Calculated properties

| Compound | Symmetry | Theory | D(EF) with spin-orbit interaction [per eV per atom] |
|---|---|---|---|
| AuBiMg₂Pd₄ | R3̄m, #166 | r²SCAN | 0.36 |